r2SCAN gives zinc gallium vanadium oxide (Zn2GaV3O11) (#2) a m_e* (8° from [101]) of 6.8 m_e, a m_e* (9° from [1−1−1]) of 9.4 m_e and a m_e* (16° from [110]) of 17 m_e.